Calculated properties

rhombohedral BiMg<sub>2</sub>Br in No. 166 was studied in DFT (r2SCAN), where its E<sub>form</sub> equals -0.72 eV per atom. Within r2SCAN+D4, rhombohedral La<sub>2</sub>TeI<sub>2</sub> in No. 166 is found to have an E<sub>form</sub> of -1.75 eV per atom. rhombohedral Nb<sub>4</sub>C<sub>2</sub>PF<sub>2</sub> in No. 160 was studied in r2SCAN+rVV10, where its E<sub>form</sub> equals -1.42 eV per atom. Within phonons alone in r2SCAN, at 300 K, ThCr2Si2-type Pd<sub>2</sub>LaAs<sub>2</sub> is found to have a mean free path of conduction electrons at room temperature with the r2SCAN meta-GGA of 5.0 nm. orthorhombic GaSiP in No. 44 was studied in hybrid DFT (HSE06), where its theoretical E<sub>g</sub> (direct) equals 2.19 eV, its volumetric mass density equals 3.51 g/cm^3 and its decomposition energy ΔE<sub>d</sub> (compound minus competing phases) equals 47 meV atom⁻¹. Within Boltzmann equation in r2SCAN, with Ga's mass set to 102.9, Cu2GaRhO4 in R-3m (temperature: 300, mass of: Ga, mass: 102.9) is found to have a directionally averaged κ<sub>L</sub> at room temperature from the r2SCAN phonon BTE with one element's mass altered of 31.69 W m-1 K-1, a largest principal value of the r2SCAN BTE lattice thermal conductivity tensor at room temperature with the mass of one element artificially altered of 44.27 W m-1 K-1, a minimum over directions of the lattice thermal conductivity κ<sub>l</sub> at room temperature from r2SCAN Boltzmann transport with mass substitution on one element of 25.39 W m-1 K-1, a ratio of maximum to minimum directional lattice thermal conductivity at room temperature from the Boltzmann transport equation with r2SCAN and an altered atomic mass for one element of 1.74, an isotopically pure average lattice thermal conductivity at room temperature (r2SCAN, BTE, one element's mass changed) of 32.37 W m-1 K-1 and a mean fractional linewidth ⟨Γ/ω⟩ at room temperature from the phonon BTE (r2SCAN, one element assigned a different mass) of 1.2 %. pyrochlore yttrium dititanate in No. 227 was studied in r2SCAN with independent particles and HSE06's gap, where absorption reaches 1 per μm, where its E(α = 1 μm⁻¹) equals 4.52 eV. hexagonal RhBO<sub>3</sub> in No. 182 was studied in G0W0 from r2SCAN, where its lowest direct E<sub>g</sub>^QP (G0W0 from r2SCAN) equals 2.53 eV and its direct QP gap minus fundamental QP gap (G_0W_0 from r2SCAN) equals 0.01 eV.